{"formula": "TiCd", "sg": "P4/nmm", "xc": "hybrid DFT (HSE06)", "density of states within about 0.4 eV of the Fermi energy [states/eV per atom]": 0.396}
{"formula": "Zr8Co2IrPt", "sg": "P422", "case": "1/1 superlattice", "xc": "DFT (r2SCAN)", "density of states within about 0.4 eV of the Fermi energy [states/eV per atom]": 1.145}
{"formula": "HfRuSi", "sg": "P-6m2", "xc": "optB88-vdW", "density of states within about 0.4 eV of the Fermi energy [states/eV per atom]": 0.702}
{"formula": "ZnHgAs2P2", "sg": "R3m", "case": "2/2 superlattice", "xc": "hybrid DFT (HSE06)", "density of states within about 0.4 eV of the Fermi energy [states/eV per atom]": 0.216}